First-principles data

* the transition state of the gas-phase protolysis SiH2(CH3)(N(CH3)2) + H2 → SiH3N(CH3)2 + CH4, singlet path: ωB97X-D3(BJ) magnitude of the imaginary frequency 1537 cm-1, Si-H distance (additional bond between the two reactants) 1.64 Å, Si-H Mayer bond order (additional bond between the two reactants) 0.28, total Hirshfeld charge on the first reactant's atoms 0.01 e
* amorphous Si2N2O, reaction Si-N + CH3OH → Si-OCH3 + H-N of one molecule with one Si-N bond, at one 1.73 Å bond picked for a low transition state, with the attacked Si bonded to 1 O and 3 N, and the leaving N to 3 Si at angles of 93° and 156° to the bond: rev-vdW-DF2 on r2SCAN+rVV10 geometries (remark: the same calculation in r2SCAN+rVV10 missed its lab check on reaction energies; a learned potential made the glass; the attacked bond doesn't fully break) reaction energy (from the free gas and the empty glass, negative if favourable) 0.21 eV